{"compound": "Zr5W", "space_group": "Cm", "method": "r2SCAN", "mean net atomic charge of Zr from Bader analysis [e]": 0.40, "mean net atomic charge of W from Bader analysis [e]": -1.99}